First-principles data

[r2SCAN+rVV10] Al (001) on top of VC (001): interlayer distance at the interface = 1.80 Å
[r2SCAN with HSE06 band edges] Er₅Si₃/InAlAs₂ (110) contact (remark: this method failed its lab check; 4f levels left out): E_c − E_F at the interface = 0.03 eV, E_F − E_v at the interface = 1.33 eV
[r2SCAN+rVV10 with HSE06 band edges] Ir (111) on top of rutile-type TiO₂ (101): E_c − E_F at the interface = 0.96 eV
[r2SCAN+rVV10] W₂C (101)/MgI₂ (0001): shortest nearest-neighbor distance across the interface = 2.89 Å, interface dipole Δ = 1.27 eV
[HSE06] CdSnP₂ (100) grown on AlAs (100), coincidence cell 2 (remark: not checked against measurements): valence band discontinuity ΔE_v (positive if higher in CdSnP₂) = 0.10 eV, conduction band discontinuity ΔE_c (positive if higher in CdSnP₂) = -0.68 eV
[r2SCAN+rVV10 with HSE06 band edges] Pt₂Si (101)/SrSi₆N₈ (010) stack (remark: this method failed a lab check: a barrier's change between two metals on one substrate): E_c − E_F at the interface = 2.90 eV, E_F − E_v at the interface = 1.54 eV
[r2SCAN+rVV10 with HSE06 band edges] Ag (100)/SiC₂N₄ (100) stack (remark: this method failed a lab check: a barrier's change between two metals on one substrate): E_c − E_F at the interface = 3.34 eV, E_F − E_v at the interface = 2.22 eV
[r2SCAN+rVV10] Zn(0001) on Ca-ended CaZrO3(010) (orthorhombic perovskite structure) (remark: this method failed a lab check: a work of adhesion's change between two substrates): interfacial cleavage energy = 0.81 J m-2, W_ad (capped at 2γ_metal) = 0.81 J m-2